Crystal, Space group, Case, Method, DOS near EF (about ±0.4 eV) [states/eV per atom]
Hf6PdIn2, P-62m, -, r2SCAN meta-GGA, 0.854
TiTa3Nb2C3, P3m1, "neutral Nb on the Ta site (site 3 of 3), 36-atom simulation cell", r2SCAN+rVV10, 0.458